Calculated properties

With r2SCAN+rVV10, we obtain for SrGa4O7 in C2/c an enthalpy of formation of -2.34 eV atom⁻¹. With r2SCAN meta-GGA, we obtain for the (01-12) surface of La2SeS2 in P-3m1 a surface energy σ of 0.56 J/m². With r2SCAN+U, we obtain for BiNiO3 in P-1 (remark: without scattering by spins) a BTE-calculated LTC along the a axis at room temperature using r2SCAN+U of 3.51 W/mK, a r2SCAN+U phonon thermal conductivity in the b direction at room temperature from the Boltzmann transport equation of 2.98 W/mK, a c-axis lattice thermal conductivity at room temperature from the Boltzmann transport equation with r2SCAN+U of 3.04 W/mK, a largest eigenvalue of κ_lat (r2SCAN+U, phonon BTE, T = 300 K) of 3.86 W/mK and a directionally averaged isotopically pure lattice thermal conductivity κ_lat at room temperature from the Boltzmann transport equation with r²SCAN+U of 3.19 W/mK. Calculations on Tb4Zn3Al in Pmmm with r2SCAN meta-GGA yield a K_0 of 65 GPa. Calculations on Ba2CdGe3 in C2/m with r2SCAN meta-GGA yield a total magnetic moment per atom of 0.00 Bohr magnetons per atom. With HSE06 hybrid DFT, we obtain for Zn2GeSe4 in I-4 a total magnetic moment per atom of 0.00 Bohr magnetons per atom. With HSE06 hybrid DFT, we obtain for KTeCl5 in Cc a computed smallest direct gap of 3.66 eV and a computed fundamental gap including spin–orbit effects of 3.57 eV. With r2SCAN+rVV10, we obtain for the NdBr2Cl(1 0 1) surface in Pm a surface energy σ of 0.26 J/m².